First-principles data

crystal & case & theory & remark & WF of the uncoated surface [eV] \\
\hline
clean Mo(110) & ordered monolayer of the alkyne C8H6 (R-C≡CH → RCC* + ½ H2, R = phenyl), 4.09 molecules/nm², 2 per cell & optB88-vdW on rev-vdW-DF2 geometries & not checked against measurements; noisy by about 0.05 eV & 4.85 \\
clean Cu(100) & ordered monolayer of the thiol C4H10S (R-SH → RS* + ½ H2, R = butyl), 4.51 molecules/nm², 2 per cell & rev-vdW-DF2 & not checked against measurements & 4.81 \\